First-principles data

Task: estimate the r2SCAN result for Au₃CuSn₃ (space group R3̄).
Answer: unit-cell edge length a 7.894 Å, lattice parameter c 17.22 Å, calculated density 10.83 g/cm^3 and ⟨d_NN⟩ 2.718 Å

Q: What does MACE-MPA-0 (machine-learned potential) give for MgCdMn2Te4 (space group R3m) (remark: not the ground state; without LO-TO splitting)?
A: The highest phonon wavenumber at q = 0 (without LO–TO splitting) is 244 cm-1.

Task: estimate the HSE12s result for GeSnPAs (space group I212121).
Answer: calculated band gap E_g 0.0 eV

Task: estimate the HSE06 result for VNi (space group Pm3̄m) (remark: without LO-TO splitting).
Answer: highest phonon wavenumber at q = 0 (without LO–TO splitting) 286 cm-1